Compound  Space group  System  Theory  Remark  Valence band maximum below the vacuum level [eV]
Hf₃SiO₈ (001)  I4̄2m  terminated by 2 O, with HfSi beneath, from the bulk band edges  r2SCAN  -  8.03
barium magnesium nickel fluoride BaMgNiF₆  P3̄1c  (101̄1) facet, F-terminated, with F and Ni beneath, from the bulk band edges  HSE06  -  8.00
manganese(II) metaphosphate (100)  C2/c  O-terminated, with O and O beneath, from the bulk band edges  r²SCAN+U  -  7.55
magnesium nickel oxide Mg₇NiO₈  P4/mmm  (001) facet, Mg₂O₂-terminated, with MgNiO₂ beneath, from the bulk band edges  r²SCAN+U  -  5.07
NaTb(SO₄)₂·H₂O (112̄0)  P3₁21  terminated by 2 O (out of 3 O), with O₂H₂ and NaS₂O₄ beneath, from the bulk band edges  HSE06  4f levels left out  8.84
ZnAlON (010)  Pmc2₁  O-terminated, with Al beneath, from the bulk band edges  r2SCAN  -  5.70
Zn₂GeAs₄ (101)  Pnma  Zn₂As-terminated, with As beneath, from the bulk band edges  HSE06  -  4.75
G-lanthanum disilicate (001)  P2₁/c  terminated by 2 O, with La and SiO beneath, from the bulk band edges  r2SCAN  -  7.08
calcium tetraborate (100)  Pmn2₁  terminated by a half layer of CaO, with B beneath, from the bulk band edges  HSE06  -  6.43
tetragonal YNbO4  I41/a  (001) surface, ending in 2 O over YNb, from the bulk band edges  HSE06  -  8.47
Ca₂P₂S₆ (100)  P2₁/c  S-terminated, with S and Ca beneath, from the bulk band edges  HSE06  -  6.72
magnesium cadmium telluride Mg₄CdTe₅  P3m1  (112̄0) facet, Mg₄CdTe₅-terminated, with Mg₄CdTe₅ beneath, from the bulk band edges  HSE06  -  5.98